Calculated properties

## Zr2GaTe (Cmcm, No. 63)
r²SCAN+rVV10 results
unscreened Drude ħω_p: 3.03 eV
smallest principal value of unscreened ħω_p: 2.21 eV
lowest bulk plasmon energy: 17.15 eV
solar energy absorption of an opaque layer: 53 %
visible light transmission (VLT) through a 10 nm film: 33 %
width of the hyperbolic region: 0.00 eV

## Pt9Cu2Ag (P4/mmm, No. 123)
r2SCAN meta-GGA results
ρλ product along the least favorable axis: 8.23 ×10⁻¹⁶ Ω m²

## CrN2Se2 (C2/m, No. 12)
r²SCAN+rVV10 results
Cr 3d partial density of states at the Fermi level per eV per Cr atom: 0.14
N 2p partial density of states at the Fermi level per eV per N atom: 0.00
Se 4p partial density of states at the Fermi level per eV per Se atom: 0.13

## NdPt (Pnma)
r2SCAN meta-GGA results
shortest Pt–Pt distance: 2.95 Å
Nd–Pt nearest-neighbor distance: 2.96 Å

## VMo4Rh5 (Pmmm, No. 47)
r2SCAN meta-GGA results
formation energy: -0.22 eV atom⁻¹

## Sr2MgGa2 (P4/mbm, No. 127)
r2SCAN meta-GGA results
4s-projected electron count per Ga site in the occupied bands: 1.5
centroid of the occupied Ga 4s PDOS (EF = 0): -5.78 eV
4p-projected electron count per Ga site in the occupied bands: 3.0
centroid of the occupied Ga 4p PDOS (EF = 0): -1.34 eV

## Gd6BiO12 (R-3, No. 148)
r2SCAN meta-GGA results
remark: metallic, and in good metals electrons carry most of the heat
K/G: 2.73
longitudinal sound velocity: 5.20 km s⁻¹
transverse sound velocity: 2.58 km s⁻¹
average speed of sound: 2.90 km s⁻¹
Debye temperature: 354 K
κ_min: 0.97 W/m-K

## Sr2Au2Sn (Immm, No. 71)
r2SCAN meta-GGA results
mean Bader effective charge QB of Sr: 1.39 e
mean Bader effective charge QB of Au: -1.08 e
mean Bader effective charge QB of Sn: -0.62 e

## C10H10CoF6O5 (P-1, No. 2)
r²SCAN+rVV10 results
2p-projected electron count per O site in the occupied bands: 4.8
occupied O 2p band centre relative to the VBM: -5.27 eV
2p-projected electron count per F site in the occupied bands: 5.0
occupied F 2p band centre relative to the VBM: -7.16 eV

## CsBiBeS3 (P21/m)
r²SCAN+rVV10 results
electron mass 4° off the [101] direction: 0.43 mₑ
b-axis electron effective mass: 0.70 mₑ
electron effective mass along [10−1]: 5.0 mₑ

## Zr3CSb (Cmcm, No. 63)
r2SCAN meta-GGA results
Zr–C nearest-neighbor distance: 2.32 Å
Zr–Sb nearest-neighbor distance: 2.93 Å

## La2RuRh3 (P63/mmc)
r2SCAN meta-GGA results
ε2 at 3 eV excluding the intraband (Drude) term: 21
ε2 at 5 eV excluding the intraband (Drude) term: 9.1